* Fm-3m LiF(100)/F-43m SiGe(110) junction: r2SCAN+rVV10 with HSE06 band edges valence offset (film less substrate) -4.45 eV, conduction offset (film less substrate) 6.39 eV